At the DFT (r2SCAN) level, Nb on Si's site at the Frank partial of interstitial type in Si (space group Fd-3m) (Burgers vector 1/3⟨111⟩, line along ⟨110⟩, fault plane (111), core structure: 5/7 ring, with every atom fourfold, one defect per 15.4 Å of line) shows a shortest bond length of Nb at the dislocation core in the 0 charge state of 2.44 angstrom, a Löwdin charge on Nb at the dislocation core in charge state 0 of 0.48 e, a local magnetic moment of Nb at the dislocation core, charge state 0 (Hirshfeld partitioning) of 0.69 μ_B, a separation between the most favourable binding site and the centre of the dislocation core in charge state 0 of 2.6 angstrom and a percentage excess in Voronoi volume, in the pristine core, at its preferred site in charge state 0 of 4.7 %.